r2SCAN meta-GGA predicts that CsCo4As4 [Cmmm] has a volume of 23.9 Å3/atom.
r2SCAN meta-GGA predicts that the (105) surface of SrNi2P2 [I4/mmm] (no spin) has a work function of 3.10 eV.
r2SCAN meta-GGA predicts that the (11-20) ScZrTc$_{4}$ surface [P6$_{3}$mc, #186] has a surface energy of 2.53 J/m².
r2SCAN+rVV10 gives Li3Hf3Ta2Co5Ge5 [R3m] a magnetic moment of 0.00 μB per atom.
Boltzmann equation in r2SCAN predicts that Zn$_{2}$SiS$_{2}$ [Imm2, #44] (temperature: 300) has a r2SCAN direction-averaged lattice thermal conductivity κ$_{L}$ at room temperature of 12.7 W m⁻¹ K⁻¹, a lattice thermal conductivity along the least conductive direction at room temperature (BTE, r2SCAN) of 11.01 W m⁻¹ K⁻¹, a r2SCAN Boltzmann-transport lattice thermal conductivity anisotropy (highest/lowest direction) at room temperature of 1.25, an average phonon linewidth-to-frequency ratio at room temperature from the Boltzmann transport equation with r2SCAN of 1.58 % and a wave-like tunneling fraction of the lattice thermal conductivity at room temperature from the Boltzmann transport equation with r2SCAN of 1.25 %.
a learned potential, on a structure that the potential relaxed and DFT didn't predicts that Zr11Al7 [P-31m] has a mean atomic volume of the structure optimised with a machine-learned potential and not with DFT of 19.91 Å3/atom, a formation energy from a machine-learning potential on its own relaxed structure without DFT relaxation of -0.398 eV atom⁻¹ and a ΔE$_{MLIP}$ vs. competing phases (MLIP-relaxed, not DFT-relaxed) of 42 meV atom⁻¹.
r2SCAN+U gives Ni(ClO$_{4}$)Cl [C2/c, #15] a largest local moment of 1.71 μ_B, a μ$_{0M}$ of 0.00 T and an energetic preference for ferromagnetism over the lowest-lying alternative ordering of -1 meV per magnetic atom.
HSE06 hybrid DFT predicts that Mg$_{6}$PdO$_{8}$ [Fm-3m, #225] has a magnetic moment of 0.00 μB per atom.
r2SCAN+U gives GaCrVO4Br [C2/m] a G of 52 GPa and an E of 131 GPa.
r2SCAN meta-GGA predicts that CoMn$_{2}$GeTe$_{2}$ [P6$_{3}$/mmc, #194] has a formation energy per atom of -0.32 eV atom⁻¹.
r2SCANh gives CdInGaGeN$_{4}$ [Pc, #7] a calculated band gap of 1.91 eV.
r2SCAN meta-GGA predicts that FeGaN$_{2}$ [Pna2$_{1}$, #33] has a formation energy per atom of -0.34 eV atom⁻¹.
r2SCAN+rVV10 predicts that Mg2TeS [P63/mmc] has a formation energy per atom of -1.26 eV atom⁻¹.
r2SCAN+U predicts that Cs$_{3}$K$_{2}$BaNi$_{6}$O$_{12}$ [P-1, #2] has a calculated band gap of 0.78 eV.
SCAN predicts that Nd$_{2}$MnN$_{2}$ [I4/mmm, #139] has a D$_{calc}$ of 7.32 g/cm³ and a density of states at the Fermi level of 0.26 per eV per atom.
HSE06 hybrid DFT gives CaHfO3 [Cmcm] a calculated E$_{g}$^dir of 4.88 eV.
r2SCAN meta-GGA gives K$_{2}$MgGa$_{3}$F$_{12}$ [Pn-3m, #224] a magnetic moment of 0.00 μB per atom.
r2SCAN meta-GGA predicts that the (111) YMnCo$_{4}$ surface [I-4m2, #119] has a surface energy of 2.05 J/m².
HSEsol predicts that CdZnSiSe$_{4}$ [I-4, #82] has a calculated E$_{g}$^dir of 2.68 eV, a D$_{calc}$ of 5.14 g/cm³ and a signed distance to the hull of all other phases (positive above) of 12 meV atom⁻¹.
r2SCAN meta-GGA predicts that CsSrBiO$_{3}$ [P2$_{1}$3, #198] has a magnetic moment of 0.00 μB per atom.
r2SCAN meta-GGA gives Ti2PN [P63/mmc] a D$_{calc}$ of 4.82 g/cm³, a signed distance to the hull of all other phases (positive above) of 58 meV atom⁻¹, an E$_{coh}$ per atom of 5.95 eV atom⁻¹ and a density of states at the Fermi level of 0.21 per eV per atom.
r2SCAN meta-GGA gives AgScSe$_{2}$ [R-3m, #166] a G of 17 GPa and an E of 47 GPa.
r2SCAN, from the optical spectrum gives RbNaMgSb [P4/nmm, #129] a ħω_p (Drude) of 2.47 eV.
r2SCAN+U gives MoO(SO$_{4}$) [P4/n, #85] (remark: the magnetic order is undecided) a largest local moment of 1.63 μ_B, a μ$_{0M}$ of 0.00 T and an energetic preference for ferromagnetism over the lowest-lying alternative ordering of 0.0 meV per magnetic atom.